formula, symmetry, case, method, lowest optical phonon frequency at Γ (imaginary shown as negative) [cm⁻¹]
SnGe5Si2, Cmm2, +4.5% biaxial strain in the (001) plane, GFN1-xTB (tight binding), 59.95